* trigonal TiEuSbO6 [P312, #149]: r²SCAN formation energy -2.64 eV/atom
* tetragonal Ni15TiGe4 [P4/mmm, #123]: r²SCAN calculated band gap 0.00 eV
* LaSmNBr3 [C2/m]: r2SCAN+rVV10 electrons per atom (filled shells, N 2p) 4.0, band centre from the valence band top (filled shells, N 2p) -0.96 eV, electrons per atom (filled shells, Br 4p) 5.3, band centre from the valence band top (filled shells, Br 4p) -2.62 eV
* rhombohedral Y8As3Se5 [R-3m, #166]: r²SCAN unscreened plasma energy of free electrons 4.27 eV, least unscreened plasma energy over polarisations 4.07 eV, lowest plasmon 1.93 eV, width of clear window above plasmon 0.00 eV, sunlight absorbed by an opaque piece 47 %, daylight through a 10 nm film 83 %
* monoclinic BaNaAsS3 [P21/c, #14]: r2SCAN+rVV10 distance to the next valence band 0.00 eV
* tetragonal Ru4WV5 [P4/mmm, #123]: r²SCAN mean interband ε2 from 800 to 2500 nm 44
* cubic Ag3Pd [Pm-3m, #221]: r²SCAN mean Bader charge (Pd) -0.22 e, mean Bader charge (Ag) 0.07 e
* monoclinic Ni2Na2B12O21 [C2/c, #15]: r2SCAN+U Curie Weiss temperature -4.9 K